Calculated properties

At the r²SCAN level, the Mn2FeSn3 (010) surface (Cmmm, No. 65) shows a surface energy of 1.10 J/m2.
At the r2SCAN+rVV10 level, the KSrN4 (111) surface (C2/m, No. 12) shows a surface energy of 0.41 J/m2.
According to r²SCAN, the Nb5Ir (133) surface (Cmmm, No. 65) has a surface energy of 2.73 J/m2.
According to r²SCAN, the SrPtZn (210) surface (Pnma, No. 62) has a surface energy of 0.77 J/m2.
At the r²SCAN level, the (101) surface of SrLaCuS3 (Pnma) shows a surface energy of 0.61 J/m2.
According to r2SCAN+rVV10, the (100) surface of Ba3AlAs3 (Cmce) has a surface energy of 0.50 J/m2.
At the r2SCAN+rVV10 level, the Sr(SH)I (10-10) surface (P6_3mc, No. 186) shows a surface energy of 0.34 J/m2.
At the PBEsol level, the Sc4O (221) surface (Cmce, No. 64) shows a surface energy of 1.25 J/m2.
At the r2SCAN+rVV10 level, the (210) surface of CaSe (F-43m) shows a surface energy of 0.70 J/m2.
At the r²SCAN level, the filled beta-Mn-type Mo3Pd2N (321) surface shows a surface energy of 2.59 J/m2.
According to r²SCAN, the (110) surface of WNi2 (Immm) (no spin) has a surface energy of 2.63 J/m2.
At the r2SCAN+rVV10 level, the LaGaBiSb (111) surface (C222_1, No. 20) shows a surface energy of 0.78 J/m2.
At the r2SCAN+rVV10 level, the shandite-type Pd3Tl2S2 (0001) surface shows a surface energy of 0.53 J/m2.
At the r²SCAN level, the (011) surface of SiTe (Pnma) shows a surface energy of 0.03 J/m2.
At the r²SCAN level, the CdInAsS (010) surface (Pca2_1, No. 29) shows a surface energy of 0.36 J/m2.
At the r²SCAN level, the antiperovskite Er3AlC (210) surface shows a surface energy of 1.66 J/m2.
According to r²SCAN, the In2Ti2O7 (110) surface (Fd-3m, No. 227) (remark: perhaps lowered by a distortion) has a surface energy of 1.04 J/m2.
According to r²SCAN, the CaNi5Si2 (100) surface (Immm, No. 71) (spin polarisation off) has a surface energy of 1.72 J/m2.
At the r²SCAN level, the Cu2HfGa (10-10) surface (P6_3/mmc, No. 194) shows a surface energy of 1.96 J/m2.
At the r²SCAN level, the Pa3Ru7P4 (100) surface (C2/m, No. 12) shows a surface energy of 1.76 J/m2.
According to r²SCAN, the CdGa4Sb4Se (11-4) surface (Cm, No. 8) has a surface energy of 0.50 J/m2.
According to r²SCAN, the Ta3Nb2 (110) surface (I4/mmm, No. 139) has a surface energy of 2.41 J/m2.
At the r²SCAN level, the Li3Ba2NbN4 (10-1) surface (C2/c, No. 15) shows a surface energy of 0.63 J/m2.
According to r²SCAN, the B3 calcium monotelluride (110) surface has a surface energy of 0.39 J/m2.
According to r2SCAN+rVV10, the RhPt3Sb8 (10-2) surface (P2/m, No. 10) has a surface energy of 1.26 J/m2.
At the PBEsol level, the La4SnBi2 (001) surface (I-42d, No. 122) shows a surface energy of 0.88 J/m2.
At the r²SCAN level, the Ba5GeBr5 (10-2) surface (C2/m, No. 12) shows a surface energy of 0.29 J/m2.
At the r²SCAN level, the Y3GeSe2 (105) surface (Immm, No. 71) shows a surface energy of 0.76 J/m2.
At the r²SCAN level, the beta-niobium hemicarbide (21-31) surface (P-31m, No. 162) shows a surface energy of 2.99 J/m2.
At the r²SCAN level, the (01-12) surface of BiMgO3 (R3) (remark: may be polar) shows a surface energy of 0.65 J/m2.
At the r2SCAN+rVV10 level, the In5SnSb3Te (232) surface (P1, No. 1) shows a surface energy of 0.54 J/m2.
At the r²SCAN level, the Cr3AlB4 (111) surface (Pmmm, No. 47) shows a surface energy of 2.41 J/m2.